compound  space group  case  method  remark  result  experiment
In3Se4  R-3m  -1.2% uniaxial strain along [1-100]  HSE06+D3(BJ)  -  atomic volume 23.9 Å³/atom  -
AgH4WNSe4  I-4  -  PET-OMAD-S+D3(BJ) (machine-learned potential)  -  lowest zone-centre optic mode frequency (negative when imaginary) -195.0 cm-1  -
PtCo2  C2/m  spins ferromagnetic  DFT-PBEsol  -  atomic volume 12.1 Å³/atom  -
VNaCs2I6  P-3m1  -  PBEsol+DMFT  -  maximum dynamically screened moment of a d shell in the paramagnetic state 2.181 μ_B; largest unscreened (instantaneous) d-shell local moment 2.433 μ_B  -
Na2MnSiSe4  P-4  -  HSE12  -  calculated minimum vertical band gap 3.309 eV; largest local spin magnetic moment μ_spin 4.464 μ_B  -
AlBiO3  R-3c  -  DFT-HSE06  -  density ρ 8.838 g/cm^3; mean nearest-neighbour distance 1.999 angstrom; unit-cell edge length a 5.350 angstrom; unit-cell edge length c 12.91 angstrom; ⟨d_NN⟩ (Bi site, 12-fold coordination) 2.671 angstrom  AlBiO3 (perovskite, R3c): density 8.201 g/cm³ (from unit-cell volume)
Bi3O4Cl  P4/mmm  on the lattice of Bi3O4Br  DFT-PBEsol  -  bulk modulus B_0 57 GPa  -
Fe3NiO6  Cmmm  -  vdW-DF  not the ground state; doubtful: the cell isn't fully relaxed  average DOS within approximately ±0.2 eV of the Fermi level 0.950 states/eV per atom; spin polarisation near the Fermi level -78.09 %; largest local spin magnetic moment μ_spin 2.520 μ_B  -
TaIr3Al2  P4/mmm  at 20 GPa  HSE12s+SOC  -  average DOS within approximately ±0.2 eV of the Fermi level 0.219 states/eV per atom  -
La2Co3Ga  R-3m  -  BEEF-vdW  -  average DOS within approximately ±0.2 eV of the Fermi level 0.545 states/eV per atom  -
TiSiO4  P21  on the lattice of SiGeO4  GAM  -  calculated minimum vertical band gap 3.663 eV  -
C11H7N  P21  -  HSE06+D3(BJ)  -  calculated band gap 3.37 eV  -
PtCu3RuTa  Cc  -  PET-MAD-S 1.6 (machine-learned potential)  -  bulk modulus B_0 211 GPa  -
AgNa2CsO2  I4/mmm  -  DFT-r2SCAN  doubtful  m_h* (harmonic average over directions) 2.172 m₀  -
SnBa4F10  I4/m  -  DFT-HSE06  -  m_e* 1.15 m₀  -
C10H15N3O8  P1  -  DFT (LDA)  -  m_e* 4.25 m₀  -